When the (1 0 0) surface of Y₂ZrP₃ (space group I4/mmm) (3.9 Å film) is calculated with r2SCAN meta-GGA, the DOS within ~0.2 eV of EF is 0.289 states/eV per atom.
We ran HSE06 hybrid DFT on the (1 0 0) surface of ZrIn₃ (space group I4/mmm) (4.2 Å film) and found that its DOS within ~0.2 eV of EF is 0.581 states/eV per atom.